First-principles data

TlNi2S2, thin film exposing the (101) face, approximately 7 Å thick, with Se on the outermost S sites by WC → D(E) averaged from about 0.2 eV below to about 0.2 eV above EF 0.978 states/eV per atom
(11-20)-oriented CoPdO2 delafossite surface, film thickness 8.4 Å by r²SCAN → D(E) averaged from about 0.2 eV below to about 0.2 eV above EF 0.326 states/eV per atom